Computed values

compound; case; method; remark; log10 of the uptake rate ratio of Ru(0001) to Si3N4 at 150 °C; log10 of the uptake rate ratio of Ru(0001) to Si3N4 at 250 °C; log10 of the uptake rate ratio of Ru(0001) to Si3N4 at 350 °C
clean Ru(0001) vs. a-Si3N4, σ(NH2) = 4.3 nm⁻², σ(NH) = 4.3 nm⁻²; "initial uptake of bis(ethylcyclopentadienyl)ruthenium after the inhibitor 3-hexyne (100 Pa; a layer with a one-molecule gap in each cell wherever it stays), partial pressure of the precursor: 10 Pa"; transition-state theory on r²SCAN+rVV10 (no better than guessing on published processes); "this method missed its lab check on sticking probabilities; first steps on ideal surfaces, not a film's selectivity; one patch of a glass that a learned potential made; the slab has a lower form; this approach missed its lab check on selectivity; uptake on Ru(0001) is rough; uptake on Si3N4 is rough"; 19.8; 16.0; 13.4